Computed values

Mo-Ir-Rh-Cu compound Mo₄IrRhCu₂ in P4/mmm, No. 123 by PET-OMat-S (machine-learned potential) -> E_f 0.06 eV per atom
hcp Cd, under 3 GPa by optB88-vdW (remark: without LO-TO splitting) -> top zone-centre optical mode 140 cm⁻¹
AsF4 in P1 by r²SCAN+D3(BJ) -> cell volume per atom 13.6 A^3/atom
HfZrTi6N8 in Fmmm, +1.5% shear strain between [100] and [010] by GFN1-xTB (tight binding) -> E(ε) − E(0) 0.709 meV per atom, shear stress component 1.588 GPa
Zn2Pb2SbPAs2 in P1 by r2SCAN -> E_f -0.07 eV per atom
Mg3Cd2HgSe6 in P3m1, at 2 GPa by r2SCAN -> harmonic mean of the directional hole effective masses 0.381 m_e
magnesium bismuth oxide (Mg₄Bi₂O) in I4/mmm, No. 139 by MACE-MPA-0 (machine-learned potential) -> stiffness matrix element C44 22.02 GPa, Poisson's ratio from the Hill-averaged bulk and shear moduli 0.234, longitudinal sound velocity v_l (polycrystalline) 3.546 km s⁻¹, shear sound speed (polycrystalline) 2.091 km s⁻¹, elastic-constant Debye temperature T_D 252.9 K
ordered Zr₀.₂₅Ti₀.₇₅O₂ in Pm, No. 6, +1.2% [010] uniaxial strain by SG4 -> harmonic mean of the directional hole effective masses 1.510 m_e, E(ε) − E(0) 1.413 meV per atom, uniaxial normal stress (compression negative) 3.353 GPa